{"formula": "AgMgRuF6", "sg": "P-31c, No. 163", "xc": "r2SCAN", "cell volume per atom [A^3/atom]": 14.0}
{"formula": "SrPdIn6", "sg": "P4/mmm", "xc": "r2SCAN", "mean Bader effective charge QB of Sr [e]": 1.39, "mean Bader effective charge QB of Pd [e]": -0.88, "mean Bader effective charge QB of In [e]": -0.09}
{"formula": "BaUI6", "sg": "Cc, No. 9", "xc": "r2SCAN+rVV10 shifted to the HSE06 gap", "RI (long-wavelength limit)": 1.99, "optical permittivity ε_opt": 3.95, "index of refraction n for 589 nm light": 2.07, "birefringence Δn at long wavelengths": 0.029, "Δn(589 nm)": 0.034, "absorption threshold for vertical transitions at α = 1 μm⁻¹ [eV]": 2.55}
{"formula": "AgIrF5", "sg": "C2/c, No. 15", "xc": "HSE06", "maximum absolute local magnetic moment on Ir (atomic-sphere integration) [μB]": 0.52}